Calculated properties

WCrB [Immm], (100) surface, 9.1 Å film
functional: r²SCAN
E$_{surf}$: 4.22 J m-2

Mg$_5$Sc$_3$(100) surface [I4/mmm, #139], 12.6 Å film
functional: HSE06
density of states N(E) averaged over approximately E$_F$ ± 0.2 eV: 0.572 states/eV per atom